Computed values

rhombohedral Fe<sub>2</sub>PtNi (R3m) by DFT (PBEsol) (remark: doubtful) → magnetic moment per atom 1.6 μB per atom
monoclinic CoRhF<sub>5</sub> (C2/c) by r2SCAN meta-GGA → magnetic moment per atom 0.4 μB per atom
EuAu2Sn (Fm-3m), -2.4% biaxial strain in the (110) plane by DFT (PBEsol) → magnetic moment per atom 1.7 μB per atom
monoclinic V<sub>2</sub>TaCrC<sub>4</sub> (C2/m), cell parameters taken from V<sub>2</sub>TaMoC<sub>4</sub> by DFT (PBEsol) → magnetic moment per atom 0.2 μB per atom